DFT results

Q: What does ωB97M-V/SMD//B3LYP-D4 give for the SiH2(NH2)-H + HO2⁻ reaction in water oxidizing the Si-H bond (cluster model of hydrogen-rich nitride or polysilazane) (microsolvated by 3 additional H2O, c(etchant) = 1 mol/L, oxidation in multiple steps) (remark: this method missed its lab check; probably overstates the barrier, as another protonated group would leave first; probably too high, as this functional overestimates saddles with a long O-O bond)?
A: The ΔE‡_elec(gas) contribution to ΔG‡ (25 °C) is 3.3 kJ/mol, the continuum solvation term of the activation Gibbs energy ΔG‡ at 25 °C is 56.1 kJ/mol, the ΔZPVE term in ΔG‡ (25 °C) is 3.6 kJ/mol, the thermal enthalpy contribution to ΔG‡ at 25 °C is -6.6 kJ/mol and the entropic contribution (−TΔS‡) to the Gibbs free energy of activation at 25 °C is 17.4 kJ/mol.

Task: estimate the ωB97M-V/SMD//B3LYP-D4 result for the aqueous cleavage of the Zn-O bond of Zn(OH)(H2O)2-OSn(OH)3 (a cluster model of an oxide of In, Ga, Zn or Sn, such as IGZO or ITO) by HF (3 further explicit waters, etchant at 1 mol/L, a path on which the metal first binds the new group) (remark: this method missed its lab check; the metal has fewer neighbors than in many solids, so may react far more easily than its film; the metal may hold too few waters; ωB97M-V's barriers on metals are below measured ones; forms with a further bridge, which can be much lower, were left out).
Answer: ΔE‡_elec(gas) contribution to ΔG‡ (25 °C) -55.8 kJ/mol, continuum solvation term of the activation Gibbs energy ΔG‡ at 25 °C 73.5 kJ/mol, ΔZPVE term in ΔG‡ (25 °C) 12.9 kJ/mol, thermal enthalpy contribution to ΔG‡ at 25 °C -9.4 kJ/mol and entropic contribution (−TΔS‡) to the Gibbs free energy of activation at 25 °C 20.8 kJ/mol

Task: estimate the ωB97M-V/SMD//B3LYP-D4 result for aqueous H2O2–HF oxidation of the Si–H bond of Si(GeH3)3–H as a molecular model of SiGe (3 extra explicit H2O, preassociated etchant at 1 mol/L, concerted oxidation) (remark: this method missed its lab check).
Answer: ΔE‡_elec(gas) contribution to ΔG‡ (25 °C) 109.0 kJ/mol, continuum solvation term of the activation Gibbs energy ΔG‡ at 25 °C -11.0 kJ/mol, ΔZPVE term in ΔG‡ (25 °C) -4.9 kJ/mol, thermal enthalpy contribution to ΔG‡ at 25 °C 2.1 kJ/mol and entropic contribution (−TΔS‡) to the Gibbs free energy of activation at 25 °C 50.0 kJ/mol

Task: estimate the ωB97M-V/SMD//B3LYP-D4 result for Si-Br bond cleavage in Si(SiH3)3-Br (cluster model of halogen-etched Si) by aqueous HF2⁻ (2 additional explicit water molecules, 1 M etchant, associative mechanism) (remark: this method missed its lab check; rough, as its top isn't a saddle).
Answer: ΔE‡_elec(gas) contribution to ΔG‡ (25 °C) -64.8 kJ/mol, continuum solvation term of the activation Gibbs energy ΔG‡ at 25 °C 42.5 kJ/mol, ΔZPVE term in ΔG‡ (25 °C) 3.7 kJ/mol, thermal enthalpy contribution to ΔG‡ at 25 °C 2.8 kJ/mol and entropic contribution (−TΔS‡) to the Gibbs free energy of activation at 25 °C 44.9 kJ/mol

Task: estimate the ωB97M-V/SMD//B3LYP-D4 result for the aqueous-phase oxidation of AlCl2(H2O)-SbH2 (a model cluster for AlSb) with H2O2 at the Al-Sb bond (microsolvated by 3 additional H2O, c(etchant) = 1 mol/L, oxidation in multiple steps) (remark: this method missed its lab check; the metal has fewer neighbors than in many solids, so may react far more easily than its film; the metal may hold too few waters; ωB97M-V's barriers on metals are below measured ones).
Answer: ΔE‡_elec(gas) contribution to ΔG‡ (25 °C) -73.3 kJ/mol, continuum solvation term of the activation Gibbs energy ΔG‡ at 25 °C 60.1 kJ/mol, ΔZPVE term in ΔG‡ (25 °C) 0.6 kJ/mol, thermal enthalpy contribution to ΔG‡ at 25 °C -1.7 kJ/mol and entropic contribution (−TΔS‡) to the Gibbs free energy of activation at 25 °C 58.3 kJ/mol

Task: estimate the ωB97M-V/SMD//B3LYP-D4 result for the aqueous cleavage of the Si-O bond of Si(OH)3-OAs(OH)2 (a cluster model of arsenic-doped oxide) by OH⁻ with N(CH3)4⁺ (3 further explicit waters, etchant at 1 mol/L, its parts already together, associative path) (remark: this method missed its lab check).
Answer: ΔE‡_elec(gas) contribution to ΔG‡ (25 °C) 92.8 kJ/mol, continuum solvation term of the activation Gibbs energy ΔG‡ at 25 °C -53.7 kJ/mol, ΔZPVE term in ΔG‡ (25 °C) -2.4 kJ/mol, thermal enthalpy contribution to ΔG‡ at 25 °C -4.5 kJ/mol and entropic contribution (−TΔS‡) to the Gibbs free energy of activation at 25 °C 11.3 kJ/mol

Task: estimate the ωB97M-V/SMD//B3LYP-D4 result for neutral aqueous hydrolysis of Hf(OH)3–OHf(OH)3 (a cluster mimicking HfO2) at the Hf–O bond (+2 explicit H2O, pure H2O, hydrolysis) (remark: this method missed its lab check; the metal has fewer neighbors than in many solids, so may react far more easily than its film; the metal may hold too few waters; ωB97M-V's barriers on metals are below measured ones; forms with a further bridge, which can be much lower, were left out).
Answer: ΔE‡_elec(gas) contribution to ΔG‡ (25 °C) 75.9 kJ/mol, continuum solvation term of the activation Gibbs energy ΔG‡ at 25 °C -20.4 kJ/mol, ΔZPVE term in ΔG‡ (25 °C) -3.3 kJ/mol, thermal enthalpy contribution to ΔG‡ at 25 °C -1.7 kJ/mol and entropic contribution (−TΔS‡) to the Gibbs free energy of activation at 25 °C 2.8 kJ/mol

Q: What does ωB97M-V/SMD//B3LYP-D4 give for reaction of aqueous OH⁻ with the SiF3–AsH2 cluster (As-doped Si model) breaking the Si–As bond (3 additional explicit water molecules, 1 M etchant, associative mechanism) (remark: this method missed its lab check)?
A: The ΔE‡_elec(gas) contribution to ΔG‡ (25 °C) is 51.2 kJ/mol, the continuum solvation term of the activation Gibbs energy ΔG‡ at 25 °C is 9.4 kJ/mol, the ΔZPVE term in ΔG‡ (25 °C) is -10.9 kJ/mol, the thermal enthalpy contribution to ΔG‡ at 25 °C is -0.2 kJ/mol and the entropic contribution (−TΔS‡) to the Gibbs free energy of activation at 25 °C is -2.8 kJ/mol.

Task: estimate the ωB97M-V/SMD//B3LYP-D4 result for acetolysis of the Si-N bond of the silicon nitride cluster model Si(NHSiH3)2(OH)-NHSiH3 by acetic acid in aqueous solution (3 additional explicit water molecules, 1 M etchant, associative mechanism) (remark: this method missed its lab check; ωB97M-V's Si-N barriers are far below those from measured etch rates).
Answer: ΔE‡_elec(gas) contribution to ΔG‡ (25 °C) 17.3 kJ/mol, continuum solvation term of the activation Gibbs energy ΔG‡ at 25 °C -33.2 kJ/mol, ΔZPVE term in ΔG‡ (25 °C) 12.5 kJ/mol, thermal enthalpy contribution to ΔG‡ at 25 °C -2.3 kJ/mol and entropic contribution (−TΔS‡) to the Gibbs free energy of activation at 25 °C 60.4 kJ/mol

Q: What does ωB97M-V/SMD//B3LYP-D4 give for F⁻-assisted H2O2 oxidation of the Ge–H bond in GeH3-H in water (3 extra explicit H2O, preassociated etchant at 1 mol/L, concerted oxidation) (remark: this method missed its lab check; probably too high, as this functional overestimates saddles with a long O-O bond; ωB97M-V's barriers for Ge and SiGe are far above those from measured etch rates)?
A: The ΔE‡_elec(gas) contribution to ΔG‡ (25 °C) is 123.1 kJ/mol, the continuum solvation term of the activation Gibbs energy ΔG‡ at 25 °C is 11.5 kJ/mol, the ΔZPVE term in ΔG‡ (25 °C) is -6.2 kJ/mol, the thermal enthalpy contribution to ΔG‡ at 25 °C is 2.3 kJ/mol and the entropic contribution (−TΔS‡) to the Gibbs free energy of activation at 25 °C is 34.6 kJ/mol.